Within r2SCAN+rVV10, the reaction OH* + aniline → NHPh* + H2O (surface group's replacement) on OH-terminated anatase TiO₂(001) with 4.7 terminal OH groups per nm² (cell cross-section 1.28 nm² parallel to the surface) is found to have a Ti-N internuclear distance across the new bond in the optimized product structure of 1.90 Å.